Calculated properties

Within DFT-r2SCAN, CsAg2HfF8 (C2/m) is found to have an average partial charge on cesium by Bader partitioning of 0.94 e, an average partial charge on silver by Bader partitioning of 1.03 e, an average partial charge on hafnium by Bader partitioning of 2.91 e and an average partial charge on fluorine by Bader partitioning of -0.74 e.

PrCuO2 (R-3m) was studied in DFT-r2SCAN, where its minimum copper–oxygen bond distance d_min equals 1.80 Å and its minimum praseodymium–oxygen bond distance d_min equals 2.43 Å.

BaPtIn3 (P4/nmm) was studied in DFT-r2SCAN, where its width of the energy range where the principal components of Re ε differ in sign equals 0.00 eV and its interband ε2 averaged over 800–2500 nm equals 32.

Within r²SCAN+rVV10, Cs2PbCl4 (I4/mmm) is found to have a DOS effective mass md* of the conduction band of 0.90 m0, an effective density of states in the conduction band at 300 K of 2.1e+19 cm^-3, an energy offset of the second conduction band from the first of 0.00 eV, a mh* of 0.36 m0, a hole density-of-states effective mass of 1.1 m0 and an effective density of states in the valence band at 300 K of 2.8e+19 cm^-3.

CoSc2O4 (Fd-3m) was studied in r²SCAN+U, where its max. atomic-sphere spin moment ms equals 2.56 μB.

Within DFT-r2SCAN, ScCo2 (P63/mmc) is found to have an occupation n_3d per Sc atom of 2.0, a Sc 3d-band center vs. EF (occupied states) of -2.25 eV, an occupation n_3d per Co atom of 7.8 and a Co 3d-band center vs. EF (occupied states) of -2.65 eV.

Within DFT-r2SCAN, VRu2Ir (P1) is found to have a D(EF) with spin-orbit interaction of 0.74 per eV per atom and a cohesive energy per atom with spin-orbit coupling (SOC) of 6.09 eV/atom.

Sr2Pt2Cu (Immm) was studied in DFT-r2SCAN, where its bulk elastic modulus equals 77 GPa.